DFT results

YCu8Zn4 in I4/mmm / r²SCAN / Zn–Zn nearest-neighbor distance: 2.42 Å / Cu–Cu nearest-neighbor distance: 2.44 Å / NN Cu–Zn separation: 2.46 Å / NN Y–Cu separation: 3.05 Å
C18H12N2O4 in P-1 / r²SCAN+rVV10 / NN C–H separation: 1.08 Å / NN C–N separation: 1.15 Å / NN C–O separation: 1.21 Å / C–C nearest-neighbor distance: 1.39 Å
NaYTeS in R3m / r²SCAN+rVV10 / NN Y–S separation: 2.78 Å / NN Na–S separation: 2.98 Å / NN Y–Te separation: 3.05 Å
C16H20MnN2O18 in P-1 / r²SCAN+U+rVV10 / NN H–O separation: 0.97 Å / NN H–C separation: 1.08 Å / NN C–O separation: 1.22 Å / NN N–O separation: 1.23 Å / C–C nearest-neighbor distance: 1.38 Å / NN Mn–O separation: 2.15 Å
Li4CeP2 in R-3m / r²SCAN / NN Li–P separation: 2.43 Å / NN Ce–P separation: 3.10 Å
Cs3La2YSe6 in C2/m / r²SCAN+rVV10 / NN Y–Se separation: 2.91 Å / NN La–Se separation: 3.02 Å / NN Cs–Se separation: 3.58 Å
FeNi7 in Fm-3m / r²SCAN / NN Fe–Ni separation: 2.47 Å / Ni–Ni nearest-neighbor distance: 2.47 Å
Fe4Zn in I4/m / r²SCAN / Fe–Fe nearest-neighbor distance: 2.48 Å / NN Fe–Zn separation: 2.54 Å